Calculated properties

Within LAK on r2SCAN geometries, an O atom (bonded to 2 In and 1 Zn; 3.63 Å from the defect) at an O vacancy holding one H (charge +1; as H on metal; the missing O was bonded to 3 In; nearest metals In at 2.0 Å, In at 2.3 Å, In at 2.3 Å, Zn at 3.0 Å and In at 3.4 Å) in indium zinc oxide (amorphous, 5 In per 1 Zn) (remark: such values missed their lab check; a learned potential made the glass) is found to have a NQCC C_Q for ¹⁷O of 3.10 MHz.